First-principles data

K<sub>2</sub>HfH<sub>4</sub>F<sub>2</sub> (No. 38)
functional: GGA-PBEsol
remark: doubtful: the cell and its end members may not have kept one structure
E<sub>mix</sub> (ref. K<sub>2</sub>HfH<sub>6</sub> and K<sub>2</sub>HfF<sub>6</sub>, both P-62m): -6.355 meV atom⁻¹